Computed values

Al6Re in Cmcm, monocrystalline, zero surface specularity, mean over crystallographic orientations by PBEsol + a Boltzmann size-effect model (remark: not checked against measurements; its bulk resistivity comes from a calculation that missed its lab check) -> film resistivity ρ at t = 5 nm, T = 295 K 88.7 micro-ohm cm, film resistivity ρ at t = 10 nm, T = 295 K 71.0 micro-ohm cm, film resistivity ρ at t = 20 nm, T = 295 K 61.8 micro-ohm cm, film resistivity ρ at t = 50 nm, T = 295 K 56.4 micro-ohm cm
amorphous InZnO_x (In/Zn = 1/3), Zn atom (bonded to 4 O at 1.87 to 2.10 Å), sample 2, generated by quenching, no defect introduced by LAK on r2SCAN geometries (remark: such values missed their lab check; a learned potential made the glass) -> ⁶⁷Zn quadrupole coupling constant (C_Q) -26.5 MHz